Calculated properties

Compound & Case & Theory & Remark & Areal density of contacts from the film's Al to the electrode's C [per nm²] & Shortest length of contacts from the film's Al to the electrode's C [Å] & Mean length of contacts from the film's Al to the electrode's C [Å] \\
\hline
hexagonal wurtzite AlN(0001) slab between the C-terminated (111) surfaces of two TiC electrodes shorted together & 8 cation planes thick, rock-salt TiC strained to fit the film, abrupt single-domain model, at the interface that the polarization points toward & r2SCAN+rVV10 & not checked against measurements & 12.0 & 1.99 & 1.99 \\